Computed values

LAK on r²SCAN geometries predicts that an O atom (bonded to 2 In and 2 Zn; 3.29 Å from the defect) at interstitial H (charge +1; as a hydroxyl; nearest metals Zn at 2.3 Å, Zn at 2.6 Å, Zn at 2.6 Å, Zn at 2.7 Å and Ga at 2.8 Å) in amorphous InGaZnO$_4$ (remark: such values missed their lab check; a learned potential made the glass) has a ¹⁷O QCC (C_Q) of -3.01 MHz.